Calculated properties

r2SCAN meta-GGA run on Cs6H4IBr (space group C2/m) finished: lowest zone-centre optic mode frequency (negative when imaginary) = 25.13 cm-1, ε∞ (isotropic average) = 2.755, mean long-wavelength refractive index = 1.660
DFT (PBEsol) run on VNi (space group Cmmm) finished: lowest zone-centre optic mode frequency (negative when imaginary) = -52.84 cm-1
r2SCAN meta-GGA run on W₅Cr (space group P4/mmm) finished: theoretical density = 17.67 g/cm³, nearest-neighbor distance averaged over all atoms = 2.692 Å, lattice constant a = 3.121 Å, c = 9.366 Å, average distance from the W site to the atoms in its nearest-neighbour shell = 2.804 Å
HSEsol run on KLi2P (space group Pmmn) finished: computed minimum direct energy gap = 1.692 eV
r2SCAN meta-GGA run on Cu3Sn4 (space group C2/m), +1.12% shear strain between [100] and [010] finished: electronic density of states near the Fermi level (within about 0.2 eV) = 0.340 states/eV per atom, total energy per atom referenced to zero strain = 0.271 meV atom⁻¹, shear stress τ = 0.379 GPa
DFT-LDA run on SrHOBr (space group P6₃mc) finished: computed band-gap energy = 4.4 eV
DSH run on Sc₂InYN₄ (space group P2/m) finished: computed band-gap energy = 2.0 eV
r2SCAN meta-GGA run on K2MgGeSe3S (space group Cm) finished: electron band mass = 0.62 m_e